ordered LaIr2Ge1.5Si0.5 (P-4m2) was studied in r²SCAN, where its shear modulus μ equals 57.8 GPa, its tensile modulus equals 155 GPa, its negative ratio of transverse to axial strain equals 0.34, its crystal density equals 11.6 g/cm3, its bulk modulus (K) equals 164 GPa and its universal anisotropy equals 0.18.
BaB5O7F3 (Cmc21) was studied in r²SCAN, where its bulk modulus K equals 32 GPa.
Na2Y2HfSe6 (C2/m) was studied in r2SCAN+rVV10, where its energy above the convex hull equals 25 meV per atom, its E_coh per atom equals 4.92 eV/atom, its crystal density equals 5.06 g/cm3 and its ΔHf (incl. SOC) equals -1.846 eV/atom.
Within r²SCAN, Y3MgAu2 (P4/mmm) (remark: metallic, and in good metals electrons carry most of the heat) is found to have a ratio of bulk to shear moduli (K/G) of 2.38, a speed of sound (longitudinal) of 3.59 km s⁻¹, a sound velocity vT (shear mode) of 1.86 km s⁻¹, an average sound speed v_avg of 2.08 km s⁻¹, a TD of 213 K and a κL,min of 0.48 W/(m·K).
Within r²SCAN, W2FeNi6 (C2/m) is found to have a Vzz(W) of -3.38 ×10²¹ V/m², a ηQ(W) of 0.13, a Vzz(Fe) of 0.13 ×10²¹ V/m² and a ηQ(Fe) of 0.37.
TeSeBr (Cmcm) was studied in r2SCAN+rVV10, where its Vzz(Te) equals -69.7 ×10²¹ V/m², its ηQ(Te) equals 0.01, its Vzz(Se) equals -7.11 ×10²¹ V/m², its ηQ(Se) equals 0.95, its Vzz(Br) equals -28.1 ×10²¹ V/m² and its ηQ(Br) equals 0.44.
Within r²SCAN, InF3 (Pnma) is found to have a mean Bader atomic volume of indium of 11.1 Å3 and a mean Bader atomic volume of fluorine of 16.3 Å3.
Within r²SCAN, SrNiCuSi (R3m) is found to have a nearest-neighbour bond length d(Ni–Si) of 2.35 Å, a nearest-neighbour bond length d(Cu–Si) of 2.40 Å and a nearest-neighbour bond length d(Sr–Ni) of 2.99 Å.